Calculated properties

Within HSE06 on r2SCAN geometries, a Zn atom (bonded to 3 O and 1 H; to 4 O without the defect; 1.89 Å from the defect) at an O vacancy holding two H (charge 0; as two H on metals; the missing O was bonded to 2 Ga and 2 Zn; nearest metals Ga at 1.8 Å, Zn at 2.1 Å, Ga at 2.7 Å, Zn at 2.7 Å and Zn at 3.6 Å) in reduced-density amorphous InGaZnO₄ (ρ = 5.24 g cm⁻³) (remark: such values missed their lab check; a learned potential made the glass; includes a lasting rearrangement of the glass; the sign means little, as η is near 1) is found to have a quadrupole coupling C_Q of ⁶⁷Zn of -28.4 MHz.